Computed values

Task: estimate the r²SCAN result for face-centered cubic Rh(111) coated with a thin melt-quenched SiOCH film (areal atomic density of layer 55 nm⁻², 2 samples averaged, 100 Å² periodic surface cell) (remark: a learned potential made the layer).
Answer: mean Rh-C bond length between added atoms and the substrate 1.98 Å, mean Rh-H bond length between added atoms and the substrate 1.85 Å and mean Rh-Si bond length between added atoms and the substrate 2.53 Å